First-principles data

According to DFT-r2SCAN, La6CoIn2C (space group R-3) has a La-site V_zz of -11.5 ×10²¹ V/m², a quadrupole asymmetry parameter for lanthanum of 0.28, a magnitude of the La quadrupole coupling constant of 57.1 MHz, a highest pure quadrupole resonance frequency of lanthanum of 12.1 MHz, a Co-site V_zz of -0.26 ×10²¹ V/m² and a quadrupole asymmetry parameter for cobalt of 0.01.

At the r2SCAN+rVV10 level, CaLaTe2 (space group P6_3/mmc) shows a Ca-site V_zz of -0.05 ×10²¹ V/m², a quadrupole asymmetry parameter for calcium of 0.00, a magnitude of the Ca quadrupole coupling constant of 0.050 MHz, a highest pure quadrupole resonance frequency of calcium of 0.011 MHz, a La-site V_zz of -0.99 ×10²¹ V/m² and a quadrupole asymmetry parameter for lanthanum of 0.00.

At the r2SCAN+rVV10 level, RbKAs2S4 (space group C2) shows a Rb-site V_zz of 4.24 ×10²¹ V/m², a quadrupole asymmetry parameter for rubidium of 0.30, a magnitude of the Rb quadrupole coupling constant of 13.7 MHz, a highest pure quadrupole resonance frequency of rubidium of 6.94 MHz, a K-site V_zz of 1.46 ×10²¹ V/m² and a quadrupole asymmetry parameter for potassium of 0.27.

At the DFT-r2SCAN level, Sc2PtGa8 (space group P4/mmm) shows a Sc-site V_zz of -0.28 ×10²¹ V/m², a quadrupole asymmetry parameter for scandium of 0.00, a magnitude of the Sc quadrupole coupling constant of 1.48 MHz and a highest pure quadrupole resonance frequency of scandium of 0.318 MHz.

According to DFT-r2SCAN, bixbyite In2O3 (space group Ia-3) has an O-site V_zz of -2.38 ×10²¹ V/m², a quadrupole asymmetry parameter for oxygen of 0.32, a magnitude of the O quadrupole coupling constant of 1.47 MHz and a highest pure quadrupole resonance frequency of oxygen of 0.433 MHz.

According to r2SCAN+U, MgTi2O4 (space group I4_1/a) has a Mg-site V_zz of 0.25 ×10²¹ V/m², a quadrupole asymmetry parameter for magnesium of 0.11, a magnitude of the Mg quadrupole coupling constant of 1.19 MHz, a highest pure quadrupole resonance frequency of magnesium of 0.357 MHz, a Ti-site V_zz of 3.79 ×10²¹ V/m² and a quadrupole asymmetry parameter for titanium of 0.08.

According to DFT-r2SCAN, Ca2BiH (space group P4/nmm) has a Bi-site V_zz of 0.95 ×10²¹ V/m², a quadrupole asymmetry parameter for bismuth of 0.00, a magnitude of the Bi quadrupole coupling constant of 9.65 MHz, a highest pure quadrupole resonance frequency of bismuth of 1.61 MHz, a H-site V_zz of -0.012 ×10²¹ V/m² and a quadrupole asymmetry parameter for hydrogen of 0.00.

According to DFT-r2SCAN, Ca2LaAlO (space group P4/mmm) has an O-site V_zz of -1.05 ×10²¹ V/m², a quadrupole asymmetry parameter for oxygen of 0.00, a magnitude of the O quadrupole coupling constant of 0.648 MHz and a highest pure quadrupole resonance frequency of oxygen of 0.194 MHz.

According to r2SCAN+U, BaCrF4 (space group I4/mcm) has a Ba-site V_zz of 5.18 ×10²¹ V/m², a quadrupole asymmetry parameter for barium of 0.00, a magnitude of the Ba quadrupole coupling constant of 29.5 MHz, a highest pure quadrupole resonance frequency of barium of 14.8 MHz, a Cr-site V_zz of 2.25 ×10²¹ V/m² and a quadrupole asymmetry parameter for chromium of 0.25.

At the r2SCAN+rVV10 level, NaTl2PS4 (space group I-42m) shows a Na-site V_zz of -1.29 ×10²¹ V/m², a quadrupole asymmetry parameter for sodium of 0.00, a magnitude of the Na quadrupole coupling constant of 3.25 MHz, a highest pure quadrupole resonance frequency of sodium of 1.62 MHz, a Tl-site V_zz of -14.5 ×10²¹ V/m² and a quadrupole asymmetry parameter for thallium of 0.16.

According to DFT-r2SCAN, CrRh2O6 (space group P-31m) has a Cr-site V_zz of 3.15 ×10²¹ V/m², a quadrupole asymmetry parameter for chromium of 0.00, a magnitude of the Cr quadrupole coupling constant of 11.4 MHz, a highest pure quadrupole resonance frequency of chromium of 5.71 MHz, a Rh-site V_zz of 4.52 ×10²¹ V/m² and a quadrupole asymmetry parameter for rhodium of 0.00.

According to DFT-r2SCAN, LuOsH5 (space group Cmcm) has a Lu-site V_zz of -9.35 ×10²¹ V/m², a quadrupole asymmetry parameter for lutetium of 0.15, a magnitude of the Lu quadrupole coupling constant of 789 MHz and a highest pure quadrupole resonance frequency of lutetium of 169 MHz.

At the r2SCAN+rVV10 level, C8H22MnSi2 (space group P-1) shows a Mn-site V_zz of -10.6 ×10²¹ V/m², a quadrupole asymmetry parameter for manganese of 0.29, a magnitude of the Mn quadrupole coupling constant of 84.8 MHz and a highest pure quadrupole resonance frequency of manganese of 25.0 MHz.

According to r2SCAN+rVV10, C5H4CoNO3P (space group P21/c) has a N-site V_zz of -6.30 ×10²¹ V/m², a quadrupole asymmetry parameter for nitrogen of 0.18, a magnitude of the N quadrupole coupling constant of 3.11 MHz, a highest pure quadrupole resonance frequency of nitrogen of 2.47 MHz, a Co-site V_zz of -7.41 ×10²¹ V/m² and a quadrupole asymmetry parameter for cobalt of 0.63.

At the DFT-r2SCAN level, CuAl3As2Se2 (space group P-4m2) shows a Cu-site V_zz of -1.28 ×10²¹ V/m², a quadrupole asymmetry parameter for copper of 0.00, a magnitude of the Cu quadrupole coupling constant of 6.82 MHz, a highest pure quadrupole resonance frequency of copper of 3.41 MHz, an As-site V_zz of 0.64 ×10²¹ V/m² and a quadrupole asymmetry parameter for arsenic of 0.86.

At the r2SCAN+rVV10 level, Cd3MnS4 (space group P-43m) shows a S-site V_zz of -1.62 ×10²¹ V/m², a quadrupole asymmetry parameter for sulfur of 0.01, a magnitude of the S quadrupole coupling constant of 2.72 MHz and a highest pure quadrupole resonance frequency of sulfur of 1.36 MHz.

According to DFT-r2SCAN, CrMnRh4Al2 (space group P4/mmm) has a Cr-site V_zz of 1.96 ×10²¹ V/m², a quadrupole asymmetry parameter for chromium of 0.00, a magnitude of the Cr quadrupole coupling constant of 7.11 MHz, a highest pure quadrupole resonance frequency of chromium of 3.56 MHz, a Mn-site V_zz of -0.28 ×10²¹ V/m² and a quadrupole asymmetry parameter for manganese of 0.00.

At the DFT-r2SCAN level, Li3PrBi2 (space group P-3m1) shows a Bi-site V_zz of 2.73 ×10²¹ V/m², a quadrupole asymmetry parameter for bismuth of 0.00, a magnitude of the Bi quadrupole coupling constant of 27.8 MHz and a highest pure quadrupole resonance frequency of bismuth of 4.64 MHz.

At the DFT-r2SCAN level, HfAgZn2 (space group Cmcm) shows a Hf-site V_zz of -0.91 ×10²¹ V/m², a quadrupole asymmetry parameter for hafnium of 0.27, a magnitude of the Hf quadrupole coupling constant of 73.9 MHz, a highest pure quadrupole resonance frequency of hafnium of 15.7 MHz, an Ag-site V_zz of -3.38 ×10²¹ V/m² and a quadrupole asymmetry parameter for silver of 1.

At the DFT-r2SCAN level, Pd12Cu3Ag (space group P4/mmm) shows an Ag-site V_zz of 0.43 ×10²¹ V/m² and a quadrupole asymmetry parameter for silver of 0.00.

According to r2SCAN+U, CaCr3(BO3)4 (space group R32) has a Ca-site V_zz of -1.53 ×10²¹ V/m², a quadrupole asymmetry parameter for calcium of 0.00, a magnitude of the Ca quadrupole coupling constant of 1.51 MHz, a highest pure quadrupole resonance frequency of calcium of 0.323 MHz, a Cr-site V_zz of 3.82 ×10²¹ V/m² and a quadrupole asymmetry parameter for chromium of 0.35.

According to DFT-r2SCAN, Ni4Cu4Zn (space group I4/mmm) has a Cu-site V_zz of 1.31 ×10²¹ V/m², a quadrupole asymmetry parameter for copper of 0.87, a magnitude of the Cu quadrupole coupling constant of 6.94 MHz, a highest pure quadrupole resonance frequency of copper of 3.88 MHz, a Zn-site V_zz of 1.35 ×10²¹ V/m² and a quadrupole asymmetry parameter for zinc of 0.00.

At the r2SCAN+rVV10 level, KGaZrBr6 (space group P-31c) shows a Br-site V_zz of 11.3 ×10²¹ V/m², a quadrupole asymmetry parameter for bromine of 0.98, a magnitude of the Br quadrupole coupling constant of 84.7 MHz and a highest pure quadrupole resonance frequency of bromine of 48.7 MHz.

At the r2SCAN+U level, FeSbO2F2 (space group C2/c) shows an O-site V_zz of -7.78 ×10²¹ V/m², a quadrupole asymmetry parameter for oxygen of 0.70, a magnitude of the O quadrupole coupling constant of 4.82 MHz, a highest pure quadrupole resonance frequency of oxygen of 1.34 MHz, a F-site V_zz of 9.33 ×10²¹ V/m² and a quadrupole asymmetry parameter for fluorine of 0.16.